Crystal	Space group	Case	Method	Remark	Cleavage energy [J m-2]
HfZrS3Te	No. 8	isolated sheet, 2 layers	rVV10	-	0.36
rhombohedral GeSe	R3m	sheet, 3 layers	rev-vdW-DF2	-	0.89
Ge2SSe	No. 11	isolated sheet, 2 layers	rev-vdW-DF2	doubtful	0.47
Au2WS4	No. 111	isolated sheet, 3 layers	PBE+D3(BJ)	-	0.38
2H-TaS2	No. 194	isolated sheet, 1 layer	PBE+D3(BJ)	-	0.53
BiSbSeTe2	R3m	sheet, 1 layer	MACE-MPA-0+D3(BJ) (machine-learned potential)	-	0.45
Ga2TeSe	No. 160	isolated sheet, 3 layers	PET-OMat-S+D3(BJ) (machine-learned potential)	-	0.33
Al2SeS	No. 186	isolated sheet, 2 layers	PBE+D3(BJ)	-	0.28
monoclinic MoTe2	-	isolated sheet, 2 layers	PBE+D3(BJ)	-	0.62
BiSbTe3	No. 160	isolated sheet, 2 layers	LDA	-	0.32
Bi2Sb4Se6Te3	No. 12	isolated sheet, 1 layer	PET-OMat-S+D3(BJ) (machine-learned potential)	-	0.37
Sn3SSe5	No. 157	isolated sheet, 2 layers	PET-OMat-S+D3(BJ) (machine-learned potential)	-	0.38
CdCl2	No. 166	isolated sheet, 4 layers	MACE-MPA-0+D3(BJ) (machine-learned potential)	-	0.21
Sb2SeTe2	No. 160	isolated sheet, 2 layers	PBE+D3(BJ)	-	0.50
CdInAlS4	No. 160	isolated sheet, 2 layers	PET-MAD-S 1.6+D3(BJ) (machine-learned potential)	-	0.28
gamma-In2S3	No. 164	isolated sheet, 1 layer	PBE+D3(BJ)	-	0.32
GeH	No. 164	isolated sheet, 2 layers	LDA	-	0.16
GeSb2SeTe3	No. 160	isolated sheet, 1 layer	vdW-DF-cx	-	0.44
HfSSe	No. 156	isolated sheet, 5 layers	PET-OMAD-S+D3(BJ) (machine-learned potential)	-	0.72
In3GaSe3S	No. 8	isolated sheet, 1 layer	PET-OMat-S+D3(BJ) (machine-learned potential)	-	0.30
1T-SnSe2	No. 164	isolated sheet, 1 layer	LDA	-	0.22
WMoS4	No. 8	isolated sheet, 1 layer	PET-OMat-S+D3(BJ) (machine-learned potential)	-	0.49
3R-WS2	No. 160	isolated sheet, 1 layer	PBE+D3(BJ)	-	0.55
beta-InSe	-	isolated sheet, 3 layers	PET-MAD-S 1.6+D3(BJ) (machine-learned potential)	-	0.30
ZnTiSb2	No. 160	isolated sheet, 2 layers	PBE+D3(BJ)	-	0.58
HfPtSe4	No. 12	isolated sheet, 2 layers	PBE+D3(BJ)	-	0.43
MoPBr	No. 160	isolated sheet, 1 layer	PBE+D3(BJ)	-	0.98
WMoTe4	No. 12	isolated sheet, 1 layer	PBE+D3(BJ)	-	0.62
InS	No. 12	isolated sheet, 3 layers	PET-OMat-S+D3(BJ) (machine-learned potential)	-	0.60
C	R-3m	sheet, 2 layers	optB88-vdW	-	0.49
VOCl	No. 59	isolated sheet, 2 layers	rev-vdW-DF2	-	0.23
AuScSSe	No. 156	isolated sheet, 1 layer	PET-MAD-S 1.6+D3(BJ) (machine-learned potential)	-	0.39